Within TASK, an As dangling bond backed by one each of Al, Ga and In, with an Br atom added, near the interface of Al2O3 on As-terminated In0.5Ga0.5As(001) (0.8 Å from interface 2 on the In0.5Ga0.5As side, bottom As-terminated In0.5Ga0.5As(001) surface in contact with Al2O3) (remark: one site in one model; shallow levels aren't counted; a lower structure may be missing; the passivant doesn't stay bonded at the defect; includes a wider rearrangement of the stack; the defect moves or rebonds away from this site) is found to have a lowest-energy charge state with the Fermi level at the In0.5Ga0.5As valence band edge of -1 e and a q (EF at In0.5Ga0.5As CBM) of -2 e.